Simulation summary

When NiAgGaAl (space group No. 216) (constrained to the NiCuGaAl lattice) is calculated with GGA-PBEsol, the magnetic moment per atom is 0.0 μB/atom.

When TaWTi₂Si₄ (space group No. 25) is calculated with r²SCAN, the calculated energy band gap is 0.0 eV.

When NiAlAs (space group No. 216) (constrained to the NiAlP lattice) is calculated with PBEsol+DMFT, the calculated energy band gap is 0.0 eV.

We ran r²SCAN on Ag₃Al (space group No. 25) (remark: doubtful) and found that its average band velocity magnitude at E_F is 9.713 10⁵ m/s.